Computed values

oxygen interstitial near the heterointerface of an amorphous Al2O3 film on amorphous InGaZn4O7, 0.7 Å into the amorphous Al2O3 from interface 1, bonded to 1 Al + 3 Zn at charge +1, bonded to 1 Al + 1 Ga + 1 Zn at charge -2 | HISS (remark: one site in one model; the defect moves or rebonds away from this site; not converged with the cell's size; the same calculation in HSE06 missed its lab check) | E(0/-2) − E_V, with E_V of amorphous InGaZn4O7 1.78 eV
substitutional magnesium (Mg_Hf) near the interface in an amorphous HfO2-on-InGaZn4O7 stack, both layers amorphous, 0.7 Å into the amorphous HfO2 from interface 1, at a site bonded to 5 O | hybrid DFT (HSE06) (remark: one site in one model; involves a charge at which the stack's own anions bond to each other; not converged with the cell's size; this method missed its lab check) | E(+2/0) − E_V, with E_V of amorphous InGaZn4O7 1.50 eV | trap level (+2/0) below E_C of a-InGaZn4O7 0.98 eV | E(+2/0) − E_V, with E_V of amorphous HfO2 1.22 eV | trap level (+2/0) below E_C of a-HfO2 4.33 eV | E(0/-2) − E_V, with E_V of amorphous InGaZn4O7 1.70 eV | trap level (0/-2) below E_C of a-InGaZn4O7 0.78 eV